Compound & System & Method & Remark & Result \\
\hline
O-doped Cu Σ5 (210)[001] symmetric tilt grain boundary (fcc) & most stable site, one solute atom per 0.86 nm² & r2SCAN & - & shortest O-Cu distance from the solute 1.94 Å; Bader charge of solute O -1.11 e; oxygen solute atomic volume from Voronoi analysis 9.6 Å3 \\
surface reaction HCl* + O* → OH* + Cl* on the Si-terminated tetragonal WSi2(112) surface & - & harmonic transition-state theory on optB88-vdW//rev-vdW-DF2 & the same calculation in rev-vdW-DF2 missed its lab check on barriers; the surface itself rearranges; a lower minimum lies just before the saddle & log10(kf/s⁻¹) at 200 °C, per site at unit coverages 12.1; log10(kf/s⁻¹) at 300 °C, per site at unit coverages 11.9; log10(kf/s⁻¹) at 400 °C, per site at unit coverages 11.8 \\
amorphous HfO2 with 6.7 OH per nm² & reaction Zr(NMe2)4 → ZrC8H24N4(H)* (in which the surface's O-H bond parts, with what it took from the surface in brackets; Zr(NMe2)4 = tetrakis(dimethylamido)zirconium), 1.19 nm² cell & r2SCAN+rVV10 & not checked against measurements; one patch of a glass that a learned potential made & ΔE, separated reactants → adsorbed products -3.01 eV \\
zinc oxide (ZnO) & P incorporated on the O sublattice (P_O), charge -1, no free-carrier scattering, 1e20 defects/cm³ & r2SCAN + T-matrix and Boltzmann transport & this method missed its lab check on dopants that give free carriers; the defect's scattering is probably a little low; the change in the bonds probably reaches beyond the atoms calculated & mean defect-induced phonon scattering rate at 1.5 THz 4.6 ns⁻¹; mean defect-induced phonon scattering rate at 2 THz 28 ns⁻¹; mean defect-induced phonon scattering rate at 3 THz 48 ns⁻¹; mean defect-induced phonon scattering rate at 4 THz 48 ns⁻¹ \\
SiClI(ads) on NiSi2(111) with Si termination & - & optB88-vdW//rev-vdW-DF2 & the same calculation in rev-vdW-DF2 missed its lab check; some starts fell apart, so it may be short-lived & ΔEf [HCl(g)/SiH4(g)/HI(g)/H2(g) reference] -2.11 eV \\
(001)-oriented Si with an otherwise Cl-saturated 2×1 surface reconstruction & reaction GeH3Cl(g) → GeH3* + Cl* (dissociative adsorption) at the two atoms of one dimer (bare Si and bare Si), 2.36 nm² cell & r2SCAN+rVV10 & - & saddle-point distance R(Ge···Si) of the bond formed in the reaction 3.15 Å; saddle-point distance R(Cl···Si) of the bond formed in the reaction 2.21 Å; saddle-point distance R(Ge···Cl) of the bond broken in the reaction 2.45 Å \\
Os(OH) → Os + OH (gas phase) & - & r2SCAN-D4//ωB97X-D3(BJ) & not checked against measurements; includes a large, rough spin-orbit shift & bond dissociation energy at 0 K 4.00 eV \\
the gas-phase dissociative ionization e⁻ + SiCl2(PMe3) → SiCl2 + PMe3⁺ + 2 e⁻ & - & PBE0-D3(BJ)//ωB97X-D3(BJ) & not checked against measurements & 0 K thermochemical limit for the reaction 8.87 eV \\